First-principles data

At the r2SCAN meta-GGA level, the neutral V_Pd defect in Mg2RhPd [No. 225] (Pd-rich chemical potentials) (remark: ends as Rh on Pd's site beside a vacancy of Rh) shows a variation of the total magnetic moment of 0.0 μB.

According to r2SCAN meta-GGA, the neutral V_Ge defect in La3Pt2Zn2Ge4 [No. 71] (4j, frac. coords. 0.5 0 0.19, μ_Ge at the Ge-rich limit) (remark: ends as Zn on Ge's site, 5.0 Å from a vacancy of Zn) has a variation of the total magnetic moment of 0.0 μB.

According to r2SCAN meta-GGA, a neutral Mg vacancy in C14 MgCo2 [P63/mmc] (Mg-rich) (remark: ends as Co on Mg's site beside a vacancy of Co) has a variation of the total magnetic moment of 0.8 μB.

At the r2SCAN meta-GGA level, the neutral V_Zr defect in La2MnZrS6 [No. 14] (Zr-rich chemical potentials) (remark: ends as Mn on Zr's site, 4.8 Å from a vacancy of Mn) shows a variation of the total magnetic moment of 8 μB.

According to r2SCAN meta-GGA, the neutral V_Ir defect in Ca5Ir3O12 [No. 189] (Ir-rich chemical potentials) (remark: ends as Ca on Ir's site, 3.9 Å from a vacancy of Ca) has a variation of the total magnetic moment of 1 μB.

According to r2SCAN meta-GGA, the neutral V_Mg defect in Mg2TiIr5B2 [No. 127] (Mg-rich chemical potentials) (remark: ends as Ti on Mg's site beside a vacancy of Ti) has a variation of the total magnetic moment of 0.0 μB.

According to r2SCAN meta-GGA, the neutral V_Cr defect in CuCr2Se4 [No. 227] (Cr-rich chemical potentials) (remark: ends as Cu on Cr's site, 4.3 Å from a vacancy of Cu) has a variation of the total magnetic moment of -4.1 μB.

At the r2SCAN meta-GGA level, the neutral V_Ti defect in TiPd2 [No. 139] (Ti-rich chemical potentials) (remark: ends as Pd on Ti's site beside a vacancy of Pd) shows a variation of the total magnetic moment of 0.0 μB.

According to r2SCAN meta-GGA, the neutral v_V defect in Cu3V4S8 [No. 8] (4b site (0.11, 0.28, 0.56), under V-rich conditions) (remark: ends as Cu on V's site, 4.0 Å from a vacancy of Cu) has a variation of the total magnetic moment of -5 μB.

At the r2SCAN meta-GGA level, a neutral Pd vacancy in Ni3PdSi4 [P21/m] (Pd-rich) (remark: ends as Ni on Pd's site beside a vacancy of Ni) shows a variation of the total magnetic moment of 0.0 μB.

According to r2SCAN meta-GGA, a neutral La vacancy in SrCa2LaPt [P4/mmm] (La-rich) (remark: ends as Sr on La's site beside a vacancy of Sr) has a variation of the total magnetic moment of 0.2 μB.

At the r2SCAN meta-GGA level, the neutral v_W defect in V2WO8 [No. 8] (W-rich chemical potentials) (remark: ends as another defect, in which one V atom has moved into the empty site) shows a variation of the total magnetic moment of 0.0 μB.